a-SiO2 with an OH site density of 4.1 sites/nm², reaction O-[C3H9Si]* + AlMe3 → O-AlMe2* + [C3H9Si]Me (AlMe3 = trimethylaluminium) at a full inhibitor layer of (dimethylamino)trimethylsilane (bound by SiMe3(NMe2) + H* → SiC3H9* + C2H7N; 2.8 per nm²), surface cell area 1.45 nm² by HSE06-D3(BJ)//r2SCAN+rVV10 (remark: not checked against measurements; one patch of a glass that a learned potential made; the slab has a lower form) → saddle-point energy relative to the isolated reactants 1.19 eV, surface reaction barrier starting from the adsorbed state 1.81 eV, reaction energy before product desorption, relative to the separated reactants -0.93 eV, overall energy change of reaction from isolated reactants to isolated products -0.59 eV
NH2/NH-terminated amorphous Si3N4 (4.3 NH2/nm², 4.3 NH/nm²), reaction [C7H5O2]* + MoO2Cl2 → Cl* + [C7H5O2]MoO2Cl at a full inhibitor layer of benzoic acid (bound by PhCOOH + NH2* → C7H5O2* + NH3; 4.3 per nm²), surface cell area 1.16 nm² by r2SCAN+rVV10 (remark: not checked against measurements; a higher saddle may lie on the way; its edge-sharing tetrahedra may be unusually reactive; one patch of a glass that a learned potential made; the slab has a lower form) → saddle-point energy relative to the isolated reactants 2.15 eV, surface reaction barrier starting from the adsorbed state 2.57 eV